Simulation summary

| Crystal | Symmetry | System | Functional | Remark | Substitution energy [eV] |
|---|---|---|---|---|---|
| D022 NbPd3 | - | Sr-for-Nb substitution, 1 in 9 | vdW-DF | doubtful: it includes the strain energy of another functional's geometry | -0.1 |
| In3Te4 | R-3m, no. 166 | Ga-for-In substitution (site 1 of 2), 1 in 12 | rVV10 | - | 0.2 |
| FeAl3Si2 | Pbcn, no. 60 | Ga-for-Al substitution (10-fold site), 1 in 12 | DFT-HSE06 | doubtful: it includes the strain energy of another functional's geometry | 0.3 |
| Zr2InN | P63/mmc | Bi substituting for In, 1 in 8 | SG4 | doubtful: it includes the strain energy of another functional's geometry | 0.3 |
| Ni3C | R-3c | Si substituting for C, 1 in 8 | DFT-HSE06 | - | 0.2 |
| Hf2AsP | R3m | Sc substituting for Hf (site 2 of 2), 1 in 26 | DFT-r2SCAN | - | -0.4 |
| Ca2Pt4Al3Si | P-4m2, no. 115 | Sn-for-Al substitution (5-fold site), 1 in 12 | SevenNet-0 (machine-learned potential) | - | 0.6 |
| TiNbWAl9 | Cm, no. 8 | Ta-for-Nb substitution, 1 in 5 | DFT-r2SCAN | - | 0.4 |
| BaZrAs2O8 | P-3 | Ge substituting for As, 1 in 6 | DFT-HSE06 | doubtful: it includes the strain energy of another functional's geometry | 1.3 |
| SrCa2Te3 | P-3m1, no. 164 | Sb-for-Te substitution (next to 3 Ca and 3 Sr), 1 in 12 | DFT-r2SCAN | - | 2.6 |
| MgAu2F8 | P21/c | Br substituting for F (site 1 of 4), 1 in 32 | r2SCAN+D3(BJ) | - | 2.1 |
| Bi4STe5 | P1, no. 1 | Sn-for-Bi substitution (site 4 of 4), 1 in 12 | r2SCAN-L | doubtful: it includes the strain energy of another functional's geometry | 0.3 |
| VCr2Mn | I4/mmm, no. 139 | Cd-for-Mn substitution, 1 in 8 | DFT-r2SCAN | - | 2.8 |
| Y2InAlN4 | Pm, no. 6 | Si-for-Al substitution, 1 in 4 | DFT-HSE06 | doubtful: it includes the strain energy of another functional's geometry | 1.3 |
| CaLaPd5P2 | P4/mmm | Y substituting for La, 1 in 4 | DFT-HSE06 | - | 0.1 |
| cadmium diarsenide | I4122, no. 98 | Na-for-Cd substitution, 1 in 8 | DFT (LDA) | doubtful: it includes the strain energy of another functional's geometry | 0.1 |